Simulation summary

PET-OMAD-S (machine-learned potential) predicts that Ge2Sn4Se5Te [P3m1] has a Voigt–Reuss–Hill shear modulus of 16.99 GPa, a Hill Young's modulus EH of 44.84 GPa, a C11 of 76.21 GPa, a C12 of 22.35 GPa, a C13 of 32.98 GPa and a C33 of 48.71 GPa.
LDA predicts that MnGe [Pm-3m] (remark: doubtful: the cell is unstable against strain in DFT) has a Voigt–Reuss–Hill shear modulus of 53.04 GPa, a Hill Young's modulus EH of 146.1 GPa, a C11 of 303.2 GPa, a C12 of 145.3 GPa, a C44 of 40.45 GPa and a Voigt-Reuss-Hill Poisson ratio ν_VRH of 0.377.
PET-OMAD-S (machine-learned potential) predicts that Sn5C2Ge3 [R3m] has a Voigt–Reuss–Hill shear modulus of 28.63 GPa, a Hill Young's modulus EH of 75.25 GPa, a C11 of 104.6 GPa, a C12 of 42.72 GPa, a C13 of 44.89 GPa and a C33 of 138.6 GPa.
PET-OMat-S (machine-learned potential) predicts that MgTiCdGa [Pmmm] (on the lattice of MgTiZnGa) has a Voigt–Reuss–Hill shear modulus of 65.13 GPa, a Hill Young's modulus EH of 165.8 GPa, a Voigt-Reuss-Hill Poisson ratio ν_VRH of 0.273, an isotropic aggregate VP of 5.695 km/s, a S-wave velocity of the polycrystalline material of 3.183 km/s and a ΘD (elastic) of 415.0 K.